Cs2Pb2Te3 (C2/c) by r2SCAN+rVV10 → cesium electric field gradient (Vzz) 4.47 ×10²¹ V/m², cesium electric field gradient (EFG) asymmetry parameter 0.48, abs(CQ) for Cs 0.371 MHz, max. NQR freq. (Cs) 0.078 MHz, lead electric field gradient (Vzz) -13.7 ×10²¹ V/m², lead electric field gradient (EFG) asymmetry parameter 0.16
Ta4C2AsP (#187) by r²SCAN → phosphorus electric field gradient (Vzz) -0.59 ×10²¹ V/m², phosphorus electric field gradient (EFG) asymmetry parameter 0.00
Pt2MgSc2 (#127) by r²SCAN → scandium electric field gradient (Vzz) 2.97 ×10²¹ V/m², scandium electric field gradient (EFG) asymmetry parameter 0.17, abs(CQ) for Sc 15.8 MHz, max. NQR freq. (Sc) 3.38 MHz, magnesium electric field gradient (Vzz) 2.10 ×10²¹ V/m², magnesium electric field gradient (EFG) asymmetry parameter 0.00
Sn2InTlCl8 (#2) by r2SCAN+rVV10 → thallium electric field gradient (Vzz) -10.3 ×10²¹ V/m², thallium electric field gradient (EFG) asymmetry parameter 0.24, indium electric field gradient (Vzz) 8.66 ×10²¹ V/m², indium electric field gradient (EFG) asymmetry parameter 0.39, abs(CQ) for In 162 MHz, max. NQR freq. (In) 26.6 MHz